Calculated properties

Crystal	Symmetry	Functional	Heat of formation [eV atom⁻¹]
K2SiP2	Ibam	r2SCAN+rVV10	-0.61
Hg2SnF6	C2/m	r2SCAN	-2.13